Relaxed structures from a DFT study of interstitial O near the interface of amorphous Al2O3 on amorphous InGaZn4O7

They can include metastable forms and reference structures, such as a clean host or a free molecule. Learned potentials proposed many of the starting structures, and made any amorphous part.

A periodic cell (Al52Ga11In11O156Zn44, charge +2), relaxed in r2SCAN:
274
Lattice="11 0 0 0 11 0 0 0 25.5228" pbc="T T T"
O 2.179 0.31 0.047
Zn 3.566 4.381 0.042
Al 3.615 1.348 0.057
Zn 0.544 1.315 0.188
O 5.514 3.885 0.175
O 8.556 7.753 0.193
Zn 2.282 6.931 0.337
Al 10.677 4.574 0.356
Zn 10.521 7.898 0.41
Zn 5.088 8.641 0.398
Ga 6.65 0.506 0.504
O 7.003 9.735 0.607
In 7.553 5.823 0.655
O 3.206 8.82 0.798
Zn 8.624 2.326 1.406
O 2.998 5.586 1.452
O 6.023 7.203 1.461
O 3.958 1.878 1.716
O 10.421 1.561 1.842
O 6.878 1.381 2.117
O 7.752 3.998 2.067
O 0.866 7.6 2.087
In 7.752 8.462 2.135
O 10.838 4.473 2.156
In 5.695 3.19 2.259
Zn 4.469 6.499 2.376
Zn 1.35 5.706 2.564
O 8.721 6.63 2.612
Zn 2.35 8.875 2.615
Zn 10.716 10.901 2.785
Ga 3.048 0.946 3.04
O 9.544 9.373 2.996
O 1.674 10.669 3.061
Zn 0.334 2.775 3.167
O 4.881 4.855 3.338
Zn 10.475 7.659 3.488
In 8.957 4.815 3.624
O 3.807 7.894 3.619
O 6.969 9.595 3.698
Zn 6.348 0.593 3.807
O 2.16 2.422 3.815
O 4.42 10.961 3.794
O 5.453 2.449 4.422
O 1.948 5.472 4.444
Zn 5.229 8.996 4.396
Ga 8.69 10.013 4.635
O 10.204 3.371 4.727
In 3.414 3.857 4.656
O 10.312 0.177 4.811
Zn 5.748 5.772 4.823
O 0.97 8.386 4.813
O 9.953 6.335 5.063
Zn 2.631 7.29 5.067
Zn 1.096 10.355 5.144
O 7.567 5.009 5.259
O 7.705 0.462 5.359
Zn 4.364 0.657 5.63
O 6.382 7.395 5.571
In 0.377 4.846 5.75
Zn 9.455 1.586 5.911
Ga 8.162 6.855 5.905
O 8.93 8.676 5.894
O 2.511 0.318 6.124
In 6.474 3.261 6.141
O 4.666 4.653 6.086
O 5.016 9.786 6.19
In 10.816 7.992 6.55
O 1.843 3.61 6.653
O 3.344 7.724 6.828
Zn 6.643 10.791 6.852
Zn 1.523 1.682 6.952
O 5.453 1.466 7.075
O 8.217 2.494 7.135
Zn 5.392 8.14 7.193
Zn 2.919 9.646 7.286
O 0.602 6.213 7.419
O 0.88 9.532 7.401
O 10.72 1.507 7.574
O 8.715 6.814 7.733
Zn 4.672 5.093 7.963
O 6.27 4.041 8.202
Zn 2.373 6.816 8.209
O 6.718 9.507 8.309
Zn 9.729 2.918 8.523
Ga 1.974 3.849 8.517
O 5.622 6.73 8.501
Zn 4.215 1.266 8.559
Zn 0.144 10.849 8.578
Zn 6.976 2.323 8.747
Zn 7.298 5.614 8.841
O 2.53 2.121 8.879
Zn 10.249 5.753 8.915
O 3.819 10.347 8.888
O 3.124 5.134 9.115
In 8.385 8.46 9.072
O 0.378 4.044 9.38
O 8.786 4.5 9.356
O 9.559 10.117 9.561
O 2.356 7.738 9.838
Zn 5.555 10.184 9.827
O 5.69 1.384 9.926
O 8.557 2.077 10.022
O 10.412 7.17 10.239
O 1.149 10.972 10.256
O 7.53 7.088 10.387
Zn 5.522 7.253 10.372
Ga 8.69 0.397 10.644
In 2.824 9.607 10.682
O 7.234 10.227 10.863
In 2.148 1.699 10.986
Ga 1.071 7.249 11.029
Ga 8.403 3.696 11.113
Zn 3.472 5.111 11.23
O 4.783 8.851 11.155
O 6.583 3.912 11.343
Ga 5.401 2.47 11.387
O 3.696 3.185 11.449
Zn 0.396 4.401 11.36
Zn 10.797 9.963 11.397
Zn 8.954 6.941 11.732
O 3.491 0.301 11.797
O 9.598 4.945 11.836
O 4.943 6.17 11.932
O 1.698 5.762 12.018
O 1.2 8.797 12.024
O 9.71 0.382 12.133
O 0.674 2.648 12.112
O 6.843 10.68 12.15
O 9.437 8.657 12.622
Zn 6.448 5.309 12.788
O 8.441 2.641 12.867
Zn 4.778 7.906 12.962
Ga 10.157 1.961 13.095
O 5.576 1.703 13.177
Zn 7.971 9.591 13.313
Al 4.11 0.517 13.411
O 8.006 6.24 13.596
Zn 0.066 8.558 13.684
Zn 9.668 5.267 13.796
O 3.031 7.529 13.849
Al 2.019 6.067 14.01
Ga 7.12 2.448 14.136
Zn 1.529 2.694 14.147
Zn 4.311 3.228 14.097
O 6.356 8.332 14.135
O 2.734 4.416 14.203
O 0.219 6.658 14.202
O 0.191 1.188 14.341
O 3.139 1.649 14.252
O 4.237 9.975 14.335
O 10.533 3.703 14.388
O 6.194 4.096 14.351
O 7.218 10.654 14.71
O 1.256 9.61 14.829
Al 2.875 8.898 14.945
Al 7.56 7.29 14.986
Al 5.782 9.763 15.299
Al 0.376 10.985 15.535
O 7.81 1.919 15.781
O 9.043 7.838 15.812
Al 8.154 0.221 16.048
O 4.337 5.684 16.017
O 1.811 5.997 15.954
Al 0.182 6.709 16.039
O 9.721 10.424 15.966
O 4.578 3.232 16.149
Al 10.746 3.772 16.117
Al 2.944 4.442 16.136
Al 5.894 4.779 16.078
O 1.485 3.253 16.245
O 6.798 6.377 16.245
O 5.309 0.155 16.578
O 10.091 5.42 16.57
O 3.187 8.392 16.593
O 6.367 8.9 16.735
O 0.914 0.553 17.03
O 7.392 4.168 17
Al 9.725 8.957 16.977
Al 4.833 1.782 17.128
O 0.33 8.184 17.057
O 9.847 2.864 17.258
Al 3.521 6.498 17.422
Al 1.619 2.009 17.536
Al 7.952 2.552 17.561
Al 8.555 5.371 17.562
O 7.728 0.034 17.763
Al 6.418 7.462 17.826
Al 1.917 8.645 17.837
O 3.045 4.729 17.925
O 3.279 1.541 17.952
Al 6.073 10.246 18.01
O 6.158 2.347 18.215
O 5.028 6.535 18.448
O 7.794 6.612 18.576
O 2.42 7.192 18.635
O 9.471 9.43 18.673
O 2.2 10.047 18.826
O 1.09 2.944 18.929
O 8.778 1.913 19.121
Al 10.199 3.075 19.124
O 9.175 4.58 19.105
O 5.965 8.815 19.104
O 5.082 0.139 19.343
Al 8.937 0.147 19.271
Al 3.322 0.344 19.262
Al 2.506 4.188 19.501
Al 5.741 3.098 19.74
O 3.939 3.111 20.111
O 6.459 4.692 20.07
O 1.128 5.294 20.078
Al 5.189 5.926 20.103
O 0.721 8.409 20.141
Al 9.992 8.5 20.073
Al 8.184 5.62 20.173
O 10.666 0.255 20.27
Al 2.011 6.961 20.346
Al 1.171 10.142 20.429
O 9.337 6.987 20.487
O 3.561 5.579 20.647
Al 5.027 8.641 20.596
O 7.744 10.8 20.575
O 2.439 0.418 20.797
Al 6.095 0.344 20.887
O 10.531 3.03 20.959
O 3.292 8.341 20.99
O 5.899 2.07 21.167
O 5.844 7.155 21.21
Al 0.564 4.367 21.439
Al 10.737 1.428 21.684
O 9.517 9.185 21.659
O 5.285 9.983 21.684
Al 4.246 2.632 21.86
O 8.363 5.547 22.046
O 2.18 3.76 22.061
O 1.818 6.639 22.154
Al 9.02 7.296 22.209
Al 8.395 10.478 22.244
O 0.949 10.059 22.365
O 9.227 1.123 22.533
Al 3.278 5.339 22.523
Al 2.345 0.313 22.589
O 3.953 1.147 22.785
O 4.705 4.087 22.825
Al 2.955 8.077 22.763
O 6.828 0.321 23.016
O 1.06 1.605 22.958
O 10.783 4.811 22.984
O 7.623 7.938 23.024
Al 5.962 7.223 23.101
O 4.196 6.838 23.179
O 10.422 7.494 23.308
O 7.546 3.38 23.408
Al 8.953 4.574 23.353
Al 10.61 9.315 23.384
Al 5.061 10.568 23.406
O 3.247 9.85 23.515
Al 7.894 1.661 23.555
Al 0.805 6.353 23.67
Al 1.635 3.257 23.786
O 8.958 9.947 23.914
Al 6.034 4.216 24.003
O 2.276 5.093 24.109
O 5.752 8.87 24.12
O 6.518 5.882 24.229
O 1.92 7.87 24.242
Al 7.693 8.89 24.57
O 3.011 2.728 24.77
Al 2.117 9.569 25.036
O 5.045 0.413 25.105
O 0.386 3.152 25.124
O 9.066 4.73 25.141
O 0.291 9.556 25.102
O 8.025 1.479 25.283
O 0.345 6.137 25.447

A periodic cell (Al52Ga11In11O156Zn44, charge +2), relaxed in r2SCAN:
274
Lattice="11 0 0 0 11 0 0 0 25.5228" pbc="T T T"
O 2.185 0.312 0.044
Al 3.623 1.348 0.057
Zn 3.575 4.375 0.055
Zn 0.554 1.327 0.176
O 5.523 3.892 0.177
O 8.568 7.756 0.19
Zn 2.318 6.907 0.291
Al 10.686 4.586 0.358
Zn 10.536 7.906 0.436
Zn 5.096 8.644 0.386
Ga 6.658 0.508 0.502
O 7.009 9.737 0.592
In 7.561 5.829 0.658
O 3.21 8.813 0.786
Zn 8.625 2.332 1.403
O 2.998 5.593 1.454
O 6.02 7.209 1.458
O 3.959 1.88 1.718
O 10.429 1.574 1.829
O 6.882 1.38 2.112
O 7.762 4.006 2.069
O 0.847 7.615 2.116
In 7.754 8.468 2.125
O 10.845 4.485 2.159
In 5.71 3.201 2.263
Zn 4.466 6.513 2.382
Zn 1.349 5.73 2.567
O 8.706 6.635 2.619
Zn 2.351 8.875 2.592
Zn 10.71 10.907 2.753
Ga 3.043 0.957 3.039
O 9.543 9.383 2.971
O 1.673 10.669 3.051
Zn 0.329 2.786 3.166
O 4.873 4.868 3.339
Zn 10.464 7.674 3.527
In 8.949 4.827 3.639
O 3.792 7.906 3.623
O 6.957 9.619 3.667
Zn 6.322 0.623 3.821
O 2.154 2.421 3.829
O 4.399 10.987 3.83
O 5.505 2.481 4.389
Zn 5.253 8.97 4.384
O 1.95 5.481 4.454
Ga 8.678 10.037 4.601
O 10.198 3.371 4.728
In 3.413 3.861 4.652
O 10.304 0.191 4.786
Zn 5.748 5.754 4.831
O 0.942 8.392 4.876
O 9.949 6.328 5.074
Zn 2.614 7.315 5.079
Zn 1.074 10.354 5.094
O 7.701 0.477 5.347
O 7.566 5.019 5.286
O 6.354 7.391 5.572
Zn 4.297 0.561 5.689
In 0.378 4.843 5.753
O 8.91 8.677 5.826
Zn 9.455 1.599 5.899
Ga 8.14 6.878 5.914
In 6.471 3.241 6.146
O 4.663 4.633 6.095
O 2.446 0.235 6.178
O 5.059 9.767 6.162
In 10.753 7.982 6.599
O 1.835 3.591 6.663
Zn 6.65 10.79 6.835
O 3.319 7.745 6.852
Zn 1.521 1.663 6.978
O 5.416 1.45 7.056
O 8.209 2.476 7.144
Zn 5.358 8.145 7.2
O 0.591 6.191 7.429
Zn 2.768 9.602 7.396
O 0.776 9.478 7.549
O 10.71 1.511 7.578
O 8.737 6.908 7.744
Zn 4.668 5.063 7.973
O 6.271 4.018 8.216
Zn 2.356 6.782 8.212
O 6.678 9.49 8.286
Zn 9.734 2.93 8.514
Ga 1.971 3.831 8.525
O 5.611 6.717 8.497
Zn 4.239 1.23 8.587
Zn 0.045 10.876 8.628
Zn 7.001 2.292 8.754
Zn 7.285 5.607 8.844
O 2.553 2.11 8.89
Zn 10.243 5.78 8.921
O 3.816 10.319 8.902
O 3.122 5.118 9.127
In 8.348 8.513 9.17
O 8.793 4.519 9.323
O 0.38 4.032 9.399
O 9.469 10.213 9.684
O 2.316 7.742 9.818
Zn 5.545 10.068 9.847
O 5.749 1.296 9.931
O 8.597 2.112 10.038
O 10.389 7.191 10.257
O 1.14 10.984 10.259
O 7.511 6.982 10.368
Zn 5.489 7.203 10.386
In 2.773 9.612 10.691
Ga 8.745 0.511 10.842
O 7.095 9.486 10.931
In 2.147 1.701 10.999
Ga 1.06 7.248 11.033
Ga 8.417 3.717 11.102
Zn 3.466 5.076 11.248
O 4.668 8.784 11.172
O 6.593 3.898 11.323
Ga 5.437 2.429 11.371
Zn 0.407 4.407 11.367
Zn 10.793 9.955 11.42
O 3.737 3.157 11.45
Zn 8.938 6.954 11.736
O 7.304 10.666 11.703
O 3.491 0.296 11.803
O 9.606 4.948 11.839
O 1.706 5.771 12.025
O 4.935 6.141 11.956
O 1.203 8.789 12.038
O 9.91 0.47 12.217
O 0.757 2.7 12.184
O 9.46 8.674 12.618
O 8.443 2.593 12.836
Zn 6.461 5.285 12.777
Zn 4.763 7.874 12.982
O 5.651 1.619 13.117
Ga 10.209 2.066 13.192
Zn 7.961 9.573 13.302
Al 4.138 0.52 13.405
O 7.995 6.265 13.576
Zn 0.07 8.571 13.705
Zn 9.667 5.321 13.8
O 3.027 7.537 13.864
Al 2.026 6.071 14.016
Ga 7.13 2.418 14.117
Zn 4.342 3.248 14.087
O 6.37 8.362 14.1
Zn 1.62 2.681 14.158
O 2.749 4.424 14.202
O 0.227 6.664 14.214
O 3.224 1.651 14.286
O 6.208 4.071 14.336
O 4.25 9.976 14.326
O 10.46 3.726 14.39
O 0.228 1.28 14.456
O 7.221 10.68 14.66
O 1.266 9.641 14.831
Al 2.88 8.916 14.948
Al 7.553 7.305 14.979
Al 5.792 9.786 15.288
Al 0.385 0.002 15.565
O 7.823 1.92 15.771
O 9.037 7.847 15.801
O 9.725 10.424 15.95
Al 8.156 0.22 16.024
O 4.346 5.69 16.012
O 1.829 5.999 15.958
Al 10.749 3.763 16.108
Al 2.962 4.444 16.14
Al 5.903 4.776 16.072
Al 0.205 6.704 16.052
O 4.597 3.249 16.154
O 1.492 3.259 16.242
O 6.787 6.383 16.223
O 5.327 0.164 16.565
O 10.111 5.42 16.576
O 3.192 8.407 16.593
O 6.386 8.909 16.712
O 7.408 4.173 16.992
Al 9.727 8.96 16.967
O 0.902 0.543 17.08
Al 4.841 1.789 17.118
O 0.335 8.191 17.051
O 9.855 2.867 17.26
Al 3.528 6.5 17.419
Al 1.621 2.013 17.539
Al 7.961 2.55 17.552
Al 8.577 5.363 17.566
O 7.74 0.04 17.746
Al 6.426 7.464 17.808
Al 1.923 8.651 17.839
O 3.285 1.543 17.94
O 3.058 4.732 17.926
Al 6.087 10.254 18
O 6.168 2.351 18.208
O 5.035 6.545 18.442
O 7.802 6.612 18.557
O 2.423 7.194 18.628
O 9.478 9.435 18.664
O 2.218 10.048 18.831
O 1.099 2.951 18.93
O 8.784 1.917 19.119
Al 10.207 3.077 19.125
O 9.186 4.583 19.111
O 5.975 8.821 19.087
O 5.094 0.146 19.334
Al 8.948 0.152 19.262
Al 3.332 0.352 19.259
Al 2.514 4.193 19.499
Al 5.749 3.103 19.732
O 3.947 3.111 20.108
O 6.465 4.699 20.062
O 1.135 5.298 20.076
Al 5.196 5.932 20.095
O 0.727 8.415 20.134
Al 9.997 8.508 20.066
Al 8.187 5.627 20.168
O 10.674 0.26 20.267
Al 2.018 6.964 20.341
Al 1.179 10.148 20.426
O 9.335 6.997 20.476
O 3.569 5.582 20.643
Al 5.037 8.647 20.582
O 7.754 10.804 20.566
O 2.446 0.427 20.794
Al 6.106 0.35 20.88
O 10.541 3.034 20.959
O 3.302 8.344 20.98
O 5.912 2.076 21.16
O 5.853 7.162 21.201
Al 0.571 4.373 21.438
Al 10.746 1.431 21.684
O 9.524 9.191 21.653
O 5.293 9.989 21.673
Al 4.262 2.636 21.856
O 8.371 5.553 22.04
O 2.186 3.77 22.064
O 1.826 6.642 22.149
Al 9.026 7.304 22.201
Al 8.404 10.484 22.238
O 0.955 10.066 22.363
O 9.234 1.129 22.529
Al 3.286 5.344 22.521
Al 2.354 0.32 22.586
O 3.963 1.152 22.781
O 4.714 4.092 22.823
Al 2.964 8.083 22.753
O 6.835 0.327 23.007
O 1.068 1.611 22.96
O 10.79 4.82 22.982
O 7.63 7.943 23.019
Al 5.97 7.229 23.094
O 4.203 6.844 23.173
O 10.427 7.5 23.298
O 7.554 3.387 23.408
Al 8.958 4.584 23.352
Al 10.617 9.318 23.383
Al 5.069 10.572 23.399
O 3.254 9.856 23.508
Al 7.9 1.667 23.55
Al 0.805 6.362 23.663
Al 1.646 3.266 23.786
O 8.966 9.952 23.908
Al 6.042 4.223 24.004
O 2.291 5.104 24.114
O 5.757 8.875 24.109
O 6.525 5.89 24.227
O 1.924 7.879 24.228
Al 7.705 8.892 24.564
O 3.02 2.731 24.77
Al 2.122 9.571 25.029
O 5.051 0.416 25.101
O 0.398 3.166 25.122
O 9.075 4.739 25.141
O 0.297 9.557 25.103
O 8.031 1.483 25.278
O 0.357 6.15 25.447

A periodic cell (Al52Ga11In11O156Zn44), relaxed in r2SCAN:
274
Lattice="11 0 0 0 11 0 0 0 25.5228" pbc="T T T"
Al 3.609 1.355 0.046
Zn 3.553 4.391 0.049
Zn 0.538 1.323 0.206
O 5.506 3.889 0.174
O 8.548 7.748 0.177
Al 10.668 4.574 0.355
Zn 2.236 6.966 0.383
Zn 10.503 7.901 0.446
Zn 5.073 8.634 0.392
Ga 6.639 0.5 0.508
O 6.996 9.731 0.589
In 7.549 5.811 0.671
O 3.192 8.839 0.797
Zn 8.612 2.308 1.424
O 2.979 5.593 1.444
O 5.998 7.194 1.434
O 3.94 1.881 1.701
O 10.412 1.555 1.837
O 6.864 1.371 2.113
O 7.746 3.979 2.071
O 10.833 4.466 2.146
O 0.856 7.596 2.085
In 7.735 8.445 2.127
In 5.683 3.189 2.276
Zn 4.452 6.506 2.383
Zn 1.337 5.694 2.58
O 8.681 6.594 2.568
Zn 2.34 8.891 2.637
Zn 10.72 10.892 2.801
O 9.531 9.364 2.949
Ga 3.036 0.949 3.041
O 1.664 10.678 3.025
Zn 0.329 2.77 3.169
O 4.869 4.868 3.328
Zn 10.475 7.681 3.528
In 8.945 4.809 3.636
O 3.781 7.896 3.609
O 6.941 9.572 3.662
Zn 6.318 0.598 3.816
O 2.157 2.434 3.796
O 4.407 10.966 3.771
O 5.448 2.485 4.4
O 1.942 5.453 4.438
Zn 5.218 8.98 4.412
Ga 8.655 10.014 4.598
O 10.203 3.358 4.714
In 3.421 3.841 4.675
O 10.286 0.164 4.792
Zn 5.746 5.748 4.832
O 0.934 8.369 4.823
O 9.957 6.294 5.029
Zn 2.604 7.278 5.067
Zn 1.021 10.323 5.243
O 7.669 0.448 5.319
O 7.567 5 5.272
O 6.382 7.385 5.539
Zn 4.329 0.611 5.631
In 0.377 4.825 5.754
O 8.949 8.635 5.785
Zn 9.453 1.586 5.904
Ga 8.153 6.856 5.905
O 2.478 0.31 6.113
O 4.656 4.659 6.095
In 6.466 3.238 6.173
O 4.969 9.768 6.183
In 10.782 7.956 6.596
O 1.855 3.606 6.654
O 3.303 7.692 6.805
Zn 6.626 10.78 6.831
O 5.429 1.452 7.035
Zn 1.546 1.676 6.995
O 8.217 2.461 7.135
Zn 5.422 8.112 7.189
Zn 2.955 9.618 7.263
O 0.601 6.175 7.425
O 0.848 9.544 7.357
O 10.738 1.506 7.576
O 8.777 6.871 7.72
Zn 4.686 5.102 7.982
O 6.258 4.023 8.202
Zn 2.386 6.807 8.214
O 6.777 9.46 8.214
Zn 9.716 2.874 8.53
Ga 1.981 3.86 8.52
O 5.606 6.733 8.531
Zn 4.238 1.267 8.553
Zn 0.134 10.848 8.585
Zn 7 2.332 8.777
Zn 7.31 5.614 8.837
O 2.56 2.141 8.881
Zn 10.248 5.73 8.933
O 3.82 10.35 8.87
O 3.127 5.136 9.137
In 8.385 8.501 9.141
O 8.8 4.465 9.341
O 0.4 4.026 9.407
O 9.611 10.129 9.623
O 2.347 7.76 9.824
Zn 5.561 10.144 9.757
O 5.686 1.395 9.915
O 8.563 2.042 10.063
O 1.208 10.982 10.228
O 10.438 7.146 10.251
O 7.554 7.051 10.395
Zn 5.553 7.261 10.392
In 2.856 9.62 10.68
O 7.246 10.089 10.685
Ga 8.614 0.373 10.777
In 2.166 1.709 10.981
Ga 1.093 7.256 11.036
Ga 8.426 3.682 11.102
Zn 3.494 5.105 11.23
O 4.775 8.843 11.189
Zn 10.828 9.966 11.337
Ga 5.425 2.445 11.395
O 6.609 3.89 11.365
Zn 0.413 4.408 11.37
O 3.722 3.183 11.494
Zn 8.975 6.939 11.73
O 3.494 0.317 11.822
O 9.608 4.938 11.84
O 1.717 5.772 12.036
O 4.955 6.155 11.952
O 1.21 8.807 12.026
O 7.028 10.803 12.002
O 9.825 0.4 12.133
O 0.723 2.667 12.147
O 9.424 8.649 12.626
Zn 6.47 5.303 12.783
O 8.471 2.633 12.89
Zn 4.762 7.89 12.959
Ga 10.191 1.961 13.099
O 5.596 1.702 13.193
Zn 7.899 9.576 13.239
Al 4.115 0.539 13.429
O 8.012 6.244 13.611
Zn 0.051 8.589 13.667
Zn 9.674 5.286 13.792
O 3.029 7.542 13.866
Al 2.021 6.079 14.013
Ga 7.13 2.452 14.135
Zn 1.555 2.709 14.148
Zn 4.314 3.245 14.071
O 6.347 8.329 14.135
O 2.745 4.437 14.223
O 0.232 6.684 14.219
O 3.154 1.652 14.297
O 4.237 9.989 14.342
O 0.181 1.248 14.412
O 10.559 3.753 14.396
O 6.214 4.101 14.359
O 7.218 10.643 14.709
O 1.248 9.631 14.828
Al 2.869 8.921 14.941
Al 7.568 7.303 14.985
Al 5.781 9.765 15.291
Al 0.381 0.006 15.553
O 7.806 1.915 15.793
O 9.036 7.854 15.835
Al 8.149 0.215 16.039
O 4.355 5.705 16.022
O 1.828 6.014 15.979
Al 0.196 6.72 16.047
O 9.727 10.441 15.986
Al 10.759 3.792 16.119
Al 2.967 4.446 16.143
Al 5.899 4.785 16.07
O 4.588 3.249 16.153
O 1.495 3.269 16.262
O 6.843 6.374 16.265
O 5.304 0.163 16.584
O 10.096 5.441 16.59
O 3.185 8.42 16.592
O 6.33 8.896 16.737
O 7.385 4.168 17.009
Al 9.734 8.972 16.979
O 0.931 0.54 17.054
Al 4.831 1.792 17.117
O 0.335 8.198 17.067
O 9.854 2.878 17.253
Al 3.511 6.499 17.418
Al 1.619 2.01 17.532
Al 8.53 5.4 17.54
Al 7.957 2.559 17.551
O 7.724 0.013 17.762
Al 6.414 7.469 17.829
Al 1.925 8.663 17.833
O 3.063 4.733 17.935
O 3.283 1.553 17.959
Al 6.062 10.249 18.004
O 6.159 2.34 18.219
O 5.019 6.559 18.456
O 7.78 6.62 18.599
O 2.417 7.206 18.634
O 9.477 9.43 18.681
O 1.089 2.943 18.933
O 2.211 10.043 18.851
O 8.784 1.908 19.107
Al 10.196 3.085 19.108
O 9.163 4.584 19.094
O 5.98 8.827 19.115
O 5.075 0.138 19.349
Al 8.931 0.143 19.26
Al 3.317 0.355 19.265
Al 2.5 4.188 19.49
Al 5.732 3.097 19.735
O 3.933 3.109 20.117
O 6.448 4.691 20.069
O 1.125 5.299 20.075
Al 5.183 5.928 20.098
Al 9.996 8.499 20.076
Al 8.181 5.623 20.165
O 0.723 8.412 20.161
O 10.666 0.256 20.276
Al 2.014 6.965 20.344
Al 1.173 10.146 20.435
O 9.351 6.981 20.488
O 3.558 5.582 20.649
Al 5.028 8.642 20.594
O 7.745 10.81 20.576
O 2.435 0.427 20.807
Al 6.093 0.344 20.88
O 10.52 3.038 20.951
O 3.297 8.339 20.996
O 5.896 2.07 21.165
O 5.841 7.154 21.211
Al 0.557 4.371 21.433
Al 10.731 1.437 21.678
O 9.509 9.185 21.656
O 5.288 9.984 21.683
Al 4.245 2.631 21.859
O 8.353 5.549 22.04
O 2.172 3.764 22.055
O 1.817 6.641 22.154
Al 9.018 7.297 22.206
Al 8.395 10.483 22.242
O 0.942 10.065 22.377
O 9.224 1.13 22.534
Al 3.27 5.337 22.521
Al 2.337 0.319 22.599
O 3.95 1.147 22.787
O 4.7 4.085 22.824
Al 2.958 8.07 22.767
O 1.052 1.616 22.948
O 6.827 0.321 23.016
O 10.772 4.813 22.977
O 7.619 7.941 23.017
Al 5.96 7.218 23.099
O 4.195 6.829 23.18
O 10.422 7.494 23.298
O 7.538 3.379 23.404
Al 8.941 4.579 23.351
Al 10.607 9.31 23.391
Al 5.057 10.563 23.404
O 3.246 9.845 23.507
Al 7.889 1.662 23.559
Al 0.805 6.355 23.675
Al 1.629 3.264 23.783
O 8.955 9.947 23.91
Al 6.026 4.217 24.007
O 2.263 5.091 24.102
O 5.742 8.865 24.112
O 6.524 5.879 24.22
O 1.921 7.865 24.244
Al 7.689 8.888 24.567
O 3.013 2.74 24.758
Al 2.109 9.57 25.029
O 5.037 0.413 25.098
O 0.383 3.155 25.119
O 9.058 4.725 25.136
O 0.285 9.544 25.106
O 8.016 1.476 25.284
O 0.327 6.141 25.441
O 2.167 0.324 25.515
